1. tetragonal Zn3SeTe2 in I-4m2, #119: GGA-PBEsol bulk modulus 54 GPa
2. RuIr3Ni2 in P3m1: r²SCAN cell volume per atom 13.1 Å^3/atom